First-principles data

At the r2SCAN level, Ti3Ag (P4/nmm) shows a mean atoms-in-molecules (AIM) charge on Ti of 0.17 e and a mean atoms-in-molecules (AIM) charge on Ag of -0.50 e.
According to r²SCAN+U, SrCoTaO<sub>5</sub> (#15) has a mean atoms-in-molecules (AIM) charge on Sr of 1.66 e, a mean atoms-in-molecules (AIM) charge on Co of 1.67 e, a mean atoms-in-molecules (AIM) charge on Ta of 3.05 e and a mean atoms-in-molecules (AIM) charge on O of -1.28 e.
At the r²SCAN+rVV10 level, KBSe4 (C2/c) shows a mean atoms-in-molecules (AIM) charge on K of 0.83 e, a mean atoms-in-molecules (AIM) charge on B of 0.88 e and a mean atoms-in-molecules (AIM) charge on Se of -0.43 e.
According to r2SCAN, Ti<sub>2</sub>Pd<sub>2</sub>Cu<sub>3</sub> (#12) has a mean atoms-in-molecules (AIM) charge on Ti of 1.48 e, a mean atoms-in-molecules (AIM) charge on Pd of -0.94 e and a mean atoms-in-molecules (AIM) charge on Cu of -0.36 e.